Task: estimate the r2SCAN+rVV10 result for a free-standing Hf0.5Zr0.5O2 slab (parent phase: monoclinic P21/c, orientation: (111), cation layers: 10) (Hf planes alternating with Zr planes, no capping or adsorbates) (remark: not checked against measurements).
Answer: mean bond length in cation plane 7 from the higher-E_vac surface 2.134 angstrom, mean bond length in cation plane 8 from the higher-E_vac surface 2.133 angstrom, mean bond length in cation plane 9 from the higher-E_vac surface 2.130 angstrom and mean bond length in cation plane 10 from the higher-E_vac surface 2.109 angstrom

Task: estimate the RPBE on r2SCAN geometries result for a neutral vacant tantalum site (Va_Ta) in TaB2 (space group P6/mmm) (remark: not checked against measurements).
Answer: formation energy referenced to bulk Ta 0.18 eV

Q: What does PBEsol on HSE06 geometries give for a substitutional copper impurity at the titanium site (Cu_Ti) in rutile (TiO2) (charge -2, spin 1/2, about C2h symmetry, nucleus: Cu with 6 O at 1.97 to 2.10 Å, part of the defect and with the most spin)?
A: The net spin within the atom's Voronoi cell is 0.579 electrons.

Task: estimate the PBE0-D3(BJ)//ωB97X-D3(BJ) (ωB97X-V for some structures) result for the reactant complex of the gas-phase oxidative addition Ru(cymene) + SiH2Cl2 → Ru(SiH2Cl)(cymene)Cl (triplet; cymene: p-cymene) (remark: not checked against measurements).
Answer: enthalpy relative to the separated reactants at 298 K -20.3 kJ mol⁻¹

Task: estimate the transition-state theory on rev-vdW-DF2//r2SCAN+rVV10 (no better than guessing on published processes) result for the initial uptake of bis(cyclopentadienyl)ruthenium after the inhibitor acetylacetone (enol) (100 Pa; a layer with a one-molecule gap in each cell wherever it stays) on bare Cu(111) versus methylated amorphous SiO2 (SiOCH model) with 2.8 Si-CH3 per nm² and 1.4 OH per nm² (10 Pa precursor partial pressure) (remark: this method missed its lab check on sticking probabilities; first steps on ideal surfaces, not a film's selectivity; one patch of a glass that a learned potential made; the slab may have a lower form; this approach missed its lab check on selectivity; uptake on Cu(111) is rough; uptake on SiOCH may be too low).
Answer: log10 uptake rate on Cu(111) minus log10 uptake rate on SiOCH at 150 °C 14.1, log10 uptake rate on Cu(111) minus log10 uptake rate on SiOCH at 250 °C 10.6 and log10 uptake rate on Cu(111) minus log10 uptake rate on SiOCH at 350 °C 8.5

Task: estimate the r2SCAN with spin–orbit coupling + Boltzmann transport with a constant mean free path result for Rh3Ga5 (space group P-1) (r²SCAN geometry, a < b < c setting) (remark: not checked against measurements).
Answer: three-axis-averaged transverse orbital Δρ/ρ(0) at Bℓ = 100 T nm (ℓ the mean free path) 2.2 %, three-axis-averaged transverse orbital Δρ/ρ(0) at Bℓ = 1000 T nm (ℓ the mean free path) 71 %, orbital LMR at B × MFP = 100 T nm (mean of three axes) 0.74 % and orbital LMR at B × MFP = 1000 T nm (mean of three axes) 17 %

Task: estimate the HSE06-D3(BJ)//r2SCAN+rVV10 result for the reaction O-H* + (O)2SiH(NMe2)* → (O)3SiH* + HNMe2 (later ligand exchange; following O-H* + SiH(NMe2)3 → O-SiH(NMe2)2* + HNMe2 and then O-H* + O-SiH(NMe2)2* → (O)2SiH(NMe2)* + HNMe2; the grafted Si is bonded to two O of the surface) on OH-covered a-SiO2 with 4.1 OH nm⁻² (periodic surface cell, 1.45 nm²) (remark: r2SCAN+rVV10 missed its lab check on barriers; may be largely strain; one patch of a glass that a learned potential made).
Answer: forward reaction barrier, Ea,fwd 0.67 eV, Ea,rev (from adsorbed products) 0.40 eV and overall activation energy, largest rise from any state to a later one, with desorption included 1.83 eV

Q: What does HSE06 on r2SCAN+rVV10 geometries give for a vertical heterostructure of one InSe monolayer on one polar α-In2Se3-type Al2Te3 monolayer (commensurate 1×1 on 1×1 cell with the polar layer strained, on reversal of that layer's dipole to point toward InSe instead of away) (remark: not checked against measurements)?
A: The change in the InSe conduction band edge measured from the polar layer's conduction band edge is -1.468 eV and the change in the interlayer electrostatic potential offset (mean over InSe atoms minus mean over polar-layer atoms) is 1.443 V.

Task: estimate the TASK on r2SCAN geometries result for Zn-site-doped ZnO (P63mc, [Hf]/([Hf]+[Zn]) = 6.25%, N_Hf = 2.6×10²¹ cm⁻³) (neutral dopants in a periodic supercell, undoped r2SCAN lattice parameters, without SOC) (remark: the same calculation in HSE06 missed its lab check).
Answer: theoretical ΔEg on doping (host-like band edges) -0.372 eV

Q: What does dielectric-dependent r2SCAN hybrid on r2SCAN geometries give for Si on Ga's site at the Ga core of the 90° Shockley partial in GaAs (space group F-43m) (Burgers vector 1/6⟨112⟩, line along ⟨110⟩, glide plane (111), core structure: glide set, with the double-period reconstruction, one defect per 16.0 Å of line) (remark: the same calculation in r2SCAN missed its lab check in Si; includes the potential of a charged line, which depends on the cell)?
A: The defect–dislocation binding energy for q = +1, positive for attraction is 0.72 eV.

Task: estimate the r2SCAN+rVV10 result for wurtzite AlN with 16.7% Y on the cation sublattice, the Y atoms filling neighboring basal planes in turn (stress-free conditions, Al40Y8N48 computational cell, 48 formula units reversing polarization by the lowest-barrier unconstrained path located) (remark: not checked against measurements).
Answer: ferroelectric switching energy barrier 53.3 meV per formula unit

Q: What does DFT-r2SCAN give for an O atom (bonded to 2 In and 2 Zn; 3.05 Å from the defect) at interstitial H (charge -1; as H on metal; nearest metals Zn at 1.6 Å, Zn at 1.8 Å, Zn at 2.3 Å, Zn at 3.1 Å and In at 3.3 Å) in amorphous ternary oxide containing indium and zinc in a mole ratio of 1 to 2 (remark: not checked against measurements; a learned potential made the glass; usually not the lowest form at this charge; includes a lasting rearrangement of the glass; without the cell's charged background, about 0.2 eV higher per unit of positive charge; with the core hole its sign may differ)?
A: The O 1s BE shift (initial state only) vs. mean O BE of the defect-free film is -0.11 eV and the initial-state O 1s core-level shift (CLS) from the same atom's binding energy in the pristine structure is -0.15 eV.

Task: estimate the DFT-PBEsol result for Zn/Ge co-substituted wurtzite AlN with cation-site fractions of 8.33% Zn and 8.33% Ge (zero external stress, random alloy modelled by one Al40Zn4Ge4N48 SQS, no domain walls) (remark: not checked against measurements).
Answer: elastic stiffness constant C11 361 GPa, elastic stiffness constant C12 132 GPa, elastic stiffness constant C13 104 GPa, elastic stiffness constant C33 349 GPa and elastic stiffness constant C44 103 GPa

Q: What does DFT-r2SCAN give for a Ga atom (bonded to 4 O; 3.66 Å from the defect) at an O vacancy holding two H (charge +2; as one H on metal and a hydroxyl; the missing O was bonded to 2 Ga and 1 Zn; nearest metals Ga at 1.9 Å, Ga at 2.0 Å, Zn at 2.9 Å, Ga at 3.3 Å and Ga at 3.3 Å) in amorphous In-Ga-Zn oxide (In:Ga:Zn = 1:3:2) (remark: not checked against measurements; a learned potential made the glass; without the cell's charged background, about 0.2 eV higher per unit of positive charge; with the core hole its sign may differ)?
A: The Ga 1s BE shift (initial state only) vs. mean Ga BE of the defect-free film is 0.39 eV and the initial-state Ga 1s core-level shift (CLS) from the same atom's binding energy in the pristine structure is 0.16 eV.

Q: What does DD-PBE0 give for the O2 interstitial in amorphous In-Ga oxide with a cation ratio of In:Ga = 1:2 (mean over positions adjacent to cavities, electron chemical potential at the CBM, measured from O2 gas) (remark: a learned potential made the glass; not checked against measurements, and a related check on crystals missed; without dispersion)?
A: The energy required to form the defect in charge state 0 is 1.49 eV, the energy required to form the defect in charge state -1 is 0.10 eV and the energy required to form the defect in charge state -2 is -0.97 eV.

Task: estimate the HSE06 on r2SCAN geometries result for an O atom (bonded to 2 In and 1 Ga at 1.82 to 2.18 Å) in amorphous InGaZnO4 (cooled at 3 K/ps) (defect-free, quenched sample 7) (remark: such values missed their lab check; a learned potential made the glass).
Answer: ¹⁷O C_Q 4.62 MHz

Task: estimate the DFT-HSE06 result for an O vacancy decorated with NH near the interface of amorphous Al2O3 on amorphous InGaZnO4 (6.4 Å into the a-InGaZnO4 from interface 1) (remark: one site in one model; this method missed its lab check).
Answer: isotropic part of the 14N hyperfine tensor at the atom with the largest spin, charge state +1 29.1 MHz

Task: estimate the optB88-vdW//rev-vdW-DF2 result for the reaction Ti(N(CH3)2)3(Cp)* → Ti(N(CH3)2)3* + (Cp)* on Si-terminated TiSi(210) (axes b < c < a) (remark: this method puts whole depositions too far uphill).
Answer: reaction energy relative to isolated adsorbed species, without coadsorbate interactions -1.54 eV

Task: estimate the rev-vdW-DF2 result for H atom adsorbed on Rh(111) at a CH2CHCH2 precoverage of 2.0 nm⁻² (cell cross-section 1.01 nm^2).
Answer: q_ads (Bader) -0.18 e, change in work function due to adsorption 0.01 eV and top harmonic vibrational frequency of the adsorbed species 1091 cm^-1

Task: estimate the HSE06 on r2SCAN+rVV10 geometries result for (Zn, Ta)-codoped AlN in the rocksalt structure (33.3% and 16.7% of cation sites, respectively) (σ = 0, single SQS configuration, Al24Zn16Ta8N48) (remark: the same calculation in r2SCAN+rVV10 missed its lab check).
Answer: energy relative to the wurtzite phase 273.0 meV per formula unit

Task: estimate the r2SCAN+rVV10 result for a Si dangling bond (backed by two Si and one Ge, a model of the Pb1 centre) near the interface of SiO2 on Si0.75Ge0.25(001) coherently strained to Si (1.0 Å into the Si0.75Ge0.25 from interface 1, total charge 0, reaction: Si• + HF → Si-F + H) (remark: one path at one site in one model; a route with other bond changes is lower; an end point may not be fully relaxed; more than one step, with one saddle converged; not checked against measurements).
Answer: transition-state energy, ETS, with the bare neutral dangling bond and HF in the gas phase as the energy zero 1.37 eV

Task: estimate the r2SCAN (VASP) result for substitutional Mg solute on the B site at a coherent (111) twin boundary in BAs (space group F-43m) (rotation-type twin, total supercell charge -1).
Answer: net atomic charge of Mg from Bader analysis, site nearest the fault plane 1.5 e, minimum Mg–As separation for the site nearest the fault plane 2.350 angstrom, off-center displacement of Mg at the site closest to the fault plane 0.04 angstrom, Bader charge of Mg far from the fault 1.5 e, shortest Mg–As bond length far from the fault 2.347 angstrom and off-center displacement of Mg far from the fault 0.02 angstrom

Task: estimate the r2SCAN on r2SCAN+rVV10 geometries result for the reaction Si-C + H2O → Si-OH + H-C of one molecule with one Si-C bond in amorphous silicon oxycarbide with 9% C and no H (modelled as Si42C10O64) (at one 1.89 Å bond picked as typical, with the attacked Si bonded to 3 O and 1 C, and the leaving C to 4 Si at angles of 107°, 114° and 117° to the bond) (remark: not checked against measurements; the glass is a bond-switching model).
Answer: energy of the molecular precursor state relative to the gas-phase molecule plus the empty glass 0.05 eV

Task: estimate the r2SCAN+rVV10 result for the reaction Si3H8(g) → Si2H5* + SiH3* (dissociative adsorption; Si2H5 goes to the Ge atom and SiH3 to the Si atom) at the two atoms of one dimer (bare Si and bare Ge) on otherwise H-covered Si(001)-2×1 (2.36 nm² cell).
Answer: change in activation energy on including ZPE, with the adsorbed state as the initial state 0.01 eV, zero-point correction to ETS, with the separated reactants as the zero of energy 0.03 eV, ΔZPE_ads before reaction 0.03 eV and ZPE contribution to the overall reaction energy, from the separated reactants to the product 0.05 eV